Computed values

compound, symmetry, functional, bulk modulus B [GPa]
Fe2Mn2Hf2Si5, "Ibam, #72", r2SCAN, 140
SrHo2Te4, P2/m, r2SCAN+rVV10, 36
V4O5, "P41, #76", r2SCAN+U, 165
VAl2O4, "P-3m1, #164", r2SCAN+U, 210
Ba3Fe2Sc2P2O5, I4/mmm, r2SCAN, 91
Mn3Fe, Immm, r2SCAN, 90
MoBeN2, "R3m, #160", r2SCAN, 291
Ca3N2, "I4/m, #87", r2SCAN, 26